Crystal, Symmetry, Theory, Remark, Formation energy [eV per atom]
Rh3 Ru1, #123, r2SCAN, -, 0.01
B1 Bi1 Ca1 S4, #12, rVV10, -, -1.00
Ni2 Sb1 Sn1, #57, HSE06, doubtful: it includes the strain energy of another functional's geometry, -0.33
GaSiO3, P-31m, r2SCAN, -, -2.32
Pb2Si3Ge5, Imm2, LDA, doubtful: it includes the strain energy of another functional's geometry, 0.17
Ge3 Pd4 Pt2, #38, PBEsol, -, -0.54
SnBiTe3, P-31m, vdW-DF-C09, -, -0.16
Al1 Ca1 Ga2 Mg1, #119, MS0, doubtful: it includes the strain energy of another functional's geometry, -0.37